{"formula": "TlNO3", "sg": "Pnma, orthorhombic", "xc": "r2SCAN+rVV10", "shear modulus [GPa]": 7, "elastic modulus [GPa]": 18}
{"formula": "CaB4", "sg": "P4/mbm, tetragonal", "xc": "PBE", "shear modulus [GPa]": 113, "elastic modulus [GPa]": 269}
{"formula": "CeIrPtB", "sg": "P3212", "xc": "PBE", "shear modulus [GPa]": 34.5, "elastic modulus [GPa]": 97}
{"formula": "USiO5", "sg": "P4/n", "xc": "r2SCAN", "shear modulus [GPa]": 51, "elastic modulus [GPa]": 116}
{"formula": "Ni2Au7P", "sg": "P6_3/mmc, hexagonal", "xc": "r2SCAN", "shear modulus [GPa]": 15, "elastic modulus [GPa]": 43}
{"formula": "AgBiOBr2", "sg": "P2_1/m, monoclinic", "xc": "r2SCAN+rVV10", "shear modulus [GPa]": 20, "elastic modulus [GPa]": 52}
{"formula": "Tl2YAgTe3", "sg": "P21/m", "xc": "r2SCAN+rVV10", "shear modulus [GPa]": 14, "elastic modulus [GPa]": 37}
{"formula": "NaAl(CO3)2", "sg": "R-3, rhombohedral", "xc": "r2SCAN+rVV10", "shear modulus [GPa]": 55, "elastic modulus [GPa]": 137}
{"formula": "Mg3PtAu2Al3", "sg": "P-62m, hexagonal", "xc": "r2SCAN", "shear modulus [GPa]": 15, "elastic modulus [GPa]": 42}
{"formula": "KTiS2", "sg": "P63/mmc", "xc": "r2SCAN", "shear modulus [GPa]": 38, "elastic modulus [GPa]": 93}
{"formula": "CrSiO2F2", "sg": "Cmcm, orthorhombic", "xc": "r2SCAN+rVV10", "shear modulus [GPa]": 21, "elastic modulus [GPa]": 57}
{"formula": "Ta5W2Re2Sn", "sg": "R-3m, rhombohedral", "xc": "r2SCAN", "shear modulus [GPa]": 115, "elastic modulus [GPa]": 300}